{"formula": "film of tetragonal GeO2 (100) on Al4CO4 (010)", "xc": "r2SCAN+rVV10", "work of separation [J/m²]": 1.34, "shortest distance across [Å]": 1.72, "interface dipole [eV]": 0.54}
{"formula": "Al(001) on BeAl2O4(101) (olivine structure)", "xc": "r2SCAN+rVV10", "spacing [Å]": 1.11}